{"compound": "NbNi12Ge3", "space_group": "P4/mmm, #123", "method": "r2SCAN", "Re εr at 633 nm wavelength": -12, "imaginary part of the relative permittivity at 633 nm": 29}
{"compound": "TaAu5", "space_group": "C2/m, #12", "method": "r2SCAN", "Re εr at 633 nm wavelength": -5.2, "imaginary part of the relative permittivity at 633 nm": 20}